Calculated properties

| formula | space group | method | result |
|---|---|---|---|
| LaCuAgIn | F-43m | DFT (r2SCAN) | rigidity modulus 18.2 GPa; E 50.5 GPa; transverse contraction ratio 0.39; ρ 8.09 g/cm^3; K 75.3 GPa; universal anisotropy factor AU 0.59 |
| Sr2CaCu6(BO3)6 | C2 | r²SCAN+U | ΔE_hull 32 meV per atom; ρ 3.99 g/cm^3 |